DFT results

monoclinic HfO2 [P21/c], interstitial Au, net spin 0 μB at charge +1 and 1 μB at charge 0
functional: DFT (r2SCAN)
remark: one charge is never the lowest (negative U); such energies were too low in their lab check
Eem for electron capture at q = +1 (vertical, if radiative): 0.26 eV
vertical excitation energy from the defect level to the CBM, initial charge state 0: 2.49 eV